Calculated properties

Within RPBE//r2SCAN+rVV10, the etch step (*N)(*O)2Si(NH2) + HF(g) + HF(g) → (*N)(*O)SiF(NH2) + *OH + HF(g) (HF breaking the Si-O back bond, with a second HF as the proton's relay) on amorphous Si<sub>2</sub>N<sub>2</sub>O terminated with 1.7 NH<sub>2</sub>, 3.4 OH and 3.4 NH groups per nm² (cleavage of the 1.63 Å bond of the Si initially coordinated by O at 1.63 and 1.64 Å and N at 1.71 and 1.72 Å, cell area 1.18 nm²) (remark: not checked against measurements; its edge-sharing tetrahedra may be unusually reactive; one patch of a glass that a learned potential made; one site of one small amorphous model; the surface is metastable, as it has a lower form) is found to have a reaction energy from separated reactants to separated products of 0.01 eV and a relative energy of the adsorbed product state (separated reactants = 0) of -0.25 eV.